{"compound": "As1 La1 S1 Sr1", "space_group": "R3m", "method": "r²SCAN+rVV10 shifted to the HSE06 gap", "calculated onset above band gap [eV]": 0.33, "onset of direct absorption at 10 per μm [eV]": 1.95, "direct absorption at 589 nm [per μm]": 14, "efficiency of an ideal solar cell 0.5 μm thick by direct absorption [%]": 22.5}
{"compound": "F2 Fe1 O3 W1", "space_group": "Cmcm", "method": "r²SCAN+U shifted to the HSE06 gap", "calculated onset above band gap [eV]": 0.92, "onset of direct absorption at 10 per μm [eV]": 4.81, "direct absorption at 589 nm [per μm]": 0.00, "efficiency of an ideal solar cell 0.5 μm thick by direct absorption [%]": 4.0}
{"compound": "ordered Sn0.2Ge0.8Te0.8Se0.2", "space_group": "R3m", "method": "r²SCAN+rVV10 shifted to the HSE06 gap", "calculated onset above band gap [eV]": 0.14, "onset of direct absorption at 10 per μm [eV]": 1.14, "direct absorption at 589 nm [per μm]": 98, "efficiency of an ideal solar cell 0.5 μm thick by direct absorption [%]": 22.1}
{"compound": "Ge1 O8 Rb3 Tl3", "space_group": "R-3m", "method": "r²SCAN shifted to the HSE06 gap", "calculated onset above band gap [eV]": 0.80, "onset of direct absorption at 10 per μm [eV]": 3.51, "direct absorption at 589 nm [per μm]": 0.00, "efficiency of an ideal solar cell 0.5 μm thick by direct absorption [%]": 5.7}
{"compound": "Au2 Cs1 Rb1 Te4 Zr1", "space_group": "P2", "method": "r²SCAN+rVV10 shifted to the HSE06 gap", "calculated onset above band gap [eV]": 0.33, "onset of direct absorption at 10 per μm [eV]": 2.39, "direct absorption at 589 nm [per μm]": 0.00, "efficiency of an ideal solar cell 0.5 μm thick by direct absorption [%]": 16.1}
{"compound": "C7H7CuINO", "space_group": "P212121", "method": "r²SCAN+rVV10 shifted to the HSE06 gap", "calculated onset above band gap [eV]": 0.02, "onset of direct absorption at 10 per μm [eV]": 2.71, "direct absorption at 589 nm [per μm]": 5.5, "efficiency of an ideal solar cell 0.5 μm thick by direct absorption [%]": 27.0}
{"compound": "C12H11N3O", "space_group": "P21", "method": "r²SCAN+rVV10 shifted to the HSE06 gap", "calculated onset above band gap [eV]": 0.14, "onset of direct absorption at 10 per μm [eV]": 3.01, "direct absorption at 589 nm [per μm]": 0.00, "efficiency of an ideal solar cell 0.5 μm thick by direct absorption [%]": 3.9}
{"compound": "As1 Fr2 Na1", "space_group": "P63/mmc", "method": "r²SCAN shifted to the HSE06 gap+SOC", "calculated onset above band gap [eV]": 0.32, "onset of direct absorption at 10 per μm [eV]": 1.67, "direct absorption at 589 nm [per μm]": 45, "efficiency of an ideal solar cell 0.5 μm thick by direct absorption [%]": 3.1}
{"compound": "Au1 Bi1 Sr1 Te3", "space_group": "P21/m", "method": "r²SCAN+rVV10 shifted to the HSE06 gap", "calculated onset above band gap [eV]": 0.57, "onset of direct absorption at 10 per μm [eV]": 2.04, "direct absorption at 589 nm [per μm]": 14, "efficiency of an ideal solar cell 0.5 μm thick by direct absorption [%]": 22.3}
{"compound": "Ag2 F7 Pd1", "space_group": "C2/c", "method": "r²SCAN shifted to the HSE06 gap", "calculated onset above band gap [eV]": 0.02, "onset of direct absorption at 10 per μm [eV]": 1.26, "direct absorption at 589 nm [per μm]": 14, "efficiency of an ideal solar cell 0.5 μm thick by direct absorption [%]": 28.6}
{"compound": "Bi1 Ni2 O6 Sn1", "space_group": "R3", "method": "r²SCAN+U shifted to the HSE06 gap", "calculated onset above band gap [eV]": 0.39, "onset of direct absorption at 10 per μm [eV]": 1.22, "direct absorption at 589 nm [per μm]": 11, "efficiency of an ideal solar cell 0.5 μm thick by direct absorption [%]": 18.4}
{"compound": "Ce1 Cs1 Te2", "space_group": "R-3m", "method": "r²SCAN+rVV10 shifted to the HSE06 gap", "calculated onset above band gap [eV]": 1.20, "onset of direct absorption at 10 per μm [eV]": 3.60, "direct absorption at 589 nm [per μm]": 0.00, "efficiency of an ideal solar cell 0.5 μm thick by direct absorption [%]": 6.1}
{"compound": "Ag1 Ba1 La1 S1 Te2", "space_group": "Cmcm", "method": "r²SCAN+rVV10 shifted to the HSE06 gap", "calculated onset above band gap [eV]": 0.60, "onset of direct absorption at 10 per μm [eV]": 2.90, "direct absorption at 589 nm [per μm]": 0.075, "efficiency of an ideal solar cell 0.5 μm thick by direct absorption [%]": 12.3}
{"compound": "Ga1 Ir1 Mn1 O6", "space_group": "C2/c", "method": "r²SCAN+U shifted to the HSE06 gap", "calculated onset above band gap [eV]": 0.01, "onset of direct absorption at 10 per μm [eV]": 1.52, "direct absorption at 589 nm [per μm]": 60, "efficiency of an ideal solar cell 0.5 μm thick by direct absorption [%]": 32.6}
{"compound": "Ba3 Cr2 O9 Ta1", "space_group": "Ama2", "method": "r²SCAN+U shifted to the HSE06 gap", "calculated onset above band gap [eV]": 0.25, "onset of direct absorption at 10 per μm [eV]": 1.26, "direct absorption at 589 nm [per μm]": 0.50, "efficiency of an ideal solar cell 0.5 μm thick by direct absorption [%]": 22.3}
{"compound": "As2 In1 Li3", "space_group": "Ibam", "method": "r²SCAN shifted to the HSE06 gap", "calculated onset above band gap [eV]": 0.89, "onset of direct absorption at 10 per μm [eV]": 2.21, "direct absorption at 589 nm [per μm]": 4.6, "efficiency of an ideal solar cell 0.5 μm thick by direct absorption [%]": 10.8}